Computed values

Formula	Symmetry	System	Functional	Remark	Result
inward diffusive transport of N at the mixed Al–Sc termination of Al$_{3}$Sc(111)	-	N areal density 1.1 nm⁻², from the energetically preferred site in the top 2.15 Å to that 2.15–4.3 Å below the surface	RPBE on rescaled rev-vdW-DF2 geometries	not checked against measurements	overall barrier (without zero-point energy) 1.25 eV
gas-phase reaction SnMe3Et → SnHMe3 + C2H4	-	-	transition-state theory on PBE0-D3(BJ)	not checked against measurements	log10 of the high-pressure rate constant in s⁻¹ (200 °C) -23.0; log10 of the high-pressure rate constant in s⁻¹ (300 °C) -16.7; log10 of the high-pressure rate constant in s⁻¹ (400 °C) -12.2
SiCl2CH3(a) → SiClCH3(a) + Cl(a) on the Co(0001) facet	-	-	harmonic transition-state theory on rev-vdW-DF2	this method missed its lab check on barriers	log10 of the forward rate constant in s⁻¹ (200 °C) 12.0; log10 of the forward rate constant in s⁻¹ (300 °C) 12.0; log10 of the forward rate constant in s⁻¹ (400 °C) 12.1; log10 of the backward rate constant in s⁻¹ (300 °C, per site at unit coverages) 7.4
the reaction Ir(acac)(CO)2(g) + SiH2Cl2(g) → IrSi(s) + CH3C(O)CHCCH2(g) + 1/2 CO2(g) + 3/2 CO(g) + 2 HCl(g) + 1/2 H2O(g)	-	acac: acetylacetonate	rev-vdW-DF2	this method missed its lab check, putting depositions too far uphill	electronic reaction energy 2.72 eV; reaction free energy with each gas at 1 bar (200 °C) 0.02 eV; reaction free energy with each gas at 1 bar (300 °C) -0.49 eV; reaction free energy with each gas at 1 bar (400 °C) -1.00 eV
hydroxylated monoclinic ZrO2(-111), with 4.5 bridging OH per nm²	-	reaction [C6H5N]H* + HfCl4 → [C6H5N]HfCl3* + HCl at a full inhibitor layer of aniline (bound by aniline + OH* → C6H6N* + H2O; 2.3 per nm²), less one molecule per cell,, 1.33 nm² cell, gas at 10 Pa	transition-state theory on rev-vdW-DF2//r2SCAN+rVV10	not checked against measurements; a higher saddle may lie on the way; from a constrained structure, not a true saddle; with estimated vibrations	log10 of the net rate per site in s⁻¹, ignoring competing reactions (150 °C) -4.3; log10 of the net rate per site in s⁻¹, ignoring competing reactions (250 °C) -1.0; log10 of the net rate per site in s⁻¹, ignoring competing reactions (350 °C) 1.3
reaction Ru(C2H5)Cp(CO)2(g) + 16 O3(g) → Ru(s) + 9 CO2(g) + 5 H2(g) + 16 O2(g)	-	-	rev-vdW-DF2	this method missed its lab check, putting depositions too far uphill	electronic reaction energy -53.15 eV; reaction free energy with each gas at 1 bar (200 °C) -61.96 eV; reaction free energy with each gas at 1 bar (300 °C) -63.68 eV; reaction free energy with each gas at 1 bar (400 °C) -65.37 eV
reaction in which peracetic acid oxidizes the Ge–Sn bond of the GeSn model cluster GeH$_{3}$–SnH$_{3}$ in water	-	3 additional explicit water molecules, 1 M etchant, single-step oxidation	B3LYP-D4/C-PCM	this method missed its lab check; B3LYP-D4 and ωB97M-V disagree, so the saddle may be misplaced	Gibbs energy rise at 25 °C (between the two points that set ωB97M-V's barrier) 105.2 kJ/mol
B-Ta2O5	C2/c	As on Ta's site	HSE06	the carriers may be the host's own; a charge may not be stable	highest stable charge 2 e